First-principles data

Task: estimate the DFT-HSE06 result for Hg substituting for Zn in Be3ZnO4 [I-42m] (1 in 4).
Answer: computed maximum bandgap in the neighbourhood of the Fermi energy 4.574 eV and computed gap between the highest occupied and lowest unoccupied levels 4.574 eV

Q: What does TASK give for a neutral Br-site vacancy in NaKTeBr6 [P312] (27-atom simulation cell)?
A: The net magnetic moment of the simulation cell (spin only) is 1 Bohr magnetons and the largest local spin magnetic moment μ_spin is 0.341 Bohr magnetons.

Q: What does DFT-r2SCAN give for WSnCdO6(100) surface [P42nm] (4.8 Å thin film)?
A: The specific surface energy is 0.93 J/m².

Q: What does DFT-r2SCAN give for a Mo dopant on a Ta site in Pd9Ta2Mg [P4/mmm] (substitution level 1/8)?
A: The a-axis lattice constant is 3.932 Å, the c lattice constant is 11.80 Å, the mean dopant-site bond length (CN = 12) is 2.782 Å and the volume change per atom is 0.015 %.

Q: What does AM05 give for Ni3Mn(0001) surface [P63/mmc] (6.1 Å thin film)?
A: The WF is 4.54 eV.

Q: What does DFT-PBEsol give for Ni12PdCoPt2 [Fmm2]?
A: The magnetic moment is 0.67 Bohr magnetons per atom.

Task: estimate the DFT (LDA) result for beta-W-type InNb3.
Answer: electronic DOS in a window of about ±0.4 eV centered on the Fermi energy 1.287 states/eV per atom

Task: estimate the DFT-PBEsol result for layered perovskite TiLaNaO4(100) surface (9.4 Å thin film).
Answer: ionization energy 4.80 eV

Q: What does DFT-r2SCAN give for VTiAs(100) surface [P4/nmm] (7.1 Å thin film)?
A: The specific surface energy is 2.07 J/m².

Q: What does MS-B86bl give for InRu3Sc2(100) surface [Cmmm] (8.8 Å thin film)?
A: The WF is 4.20 eV.

Task: estimate the vdW-DF-cx result for a slab cut parallel to the (110) plane of Cu2La (around 13 Å in thickness).
Answer: electronic DOS in a window of about ±0.2 eV centered on the Fermi energy 0.697 states/eV per atom

Q: What does DFT-HSE06 give for As substituting for Zn in ZnAl2O4 spinel [Fd-3m] (1 in 4)?
A: The a-axis lattice constant is 8.172 Å, the mean dopant-site bond length (CN = 4) is 2.121 Å and the volume change per atom is 3.436 %.

Task: estimate the DFT-r2SCAN result for Ca2InGaN2 [P4mm].
Answer: a-axis lattice constant 3.612 Å and c lattice constant 7.834 Å

Task: estimate the PET-OMat-S (machine-learned potential) result for SnHgCu2S2Se2 [Fmm2].
Answer: B_0 56 GPa

Q: What does vdW-DF3-opt2 give for InZnAu2Ba(100) surface [I-4m2] (9.0 Å thin film)?
A: The electronic DOS in a window of about ±0.2 eV centered on the Fermi energy is 0.506 states/eV per atom.

Q: What does r²SCAN+rVV10 give for Sc2SeSTe [Cm]?
A: The hole effective mass m_h* harmonically averaged over directions is 0.507 m_0 and the ΔH_mix relative to Sc2Se2Te (R3m) and Sc2S2Te (R3m) is 6.914 meV/atom.

Task: estimate the DFT-HSE06 result for a neutral Cs vacancy in Cs2NaCrF6 [Fm-3m] (40-atom cell).
Answer: net magnetic moment of the simulation cell (spin only) 11 Bohr magnetons and largest local spin magnetic moment μ_spin 2.402 Bohr magnetons

Task: estimate the r²SCAN+SOC result for Pd9TiMg2 [P4/mmm].
Answer: electronic DOS in a window of about ±0.4 eV centered on the Fermi energy 0.795 states/eV per atom

Task: estimate the DFT-r2SCAN result for RhCoNb6 [Pm-3].
Answer: V/N 16.6 Å³/atom

Q: What does DFT-r2SCAN give for MgCdTe2 [Cm]?
A: The a-axis lattice constant is 15.27 Å, the b is 4.613 Å, the c lattice constant is 7.953 Å, the mass per unit volume is 4.721 g/cc, the mean nearest-neighbor separation is 2.805 Å and the lattice angle β of the conventional cell is 100.1 °.

Task: estimate the EAM (force field) result for TaW3Mo4 [Immm] (remark: without LO-TO splitting).
Answer: maximum zone-center phonon frequency (no LO-TO splitting) 258 cm-1

Q: What does DFT-PBEsol give for a Re dopant on a Sn site in K2NiF4-type SnBa2O4 (substitution level 1/5)?
A: The net magnetic moment of the simulation cell (spin only) is 3 Bohr magnetons.

Q: What does DFT-HSE06 give for Ba2Si3O8(001) surface [P21/c] (13.9 Å thin film)?
A: The computed min. direct gap is 2.511 eV.

Task: estimate the MACE-MPA-0 (machine-learned potential) result for ordered Ge0.75Si0.25C [Cm].
Answer: V/N 12.4 Å³/atom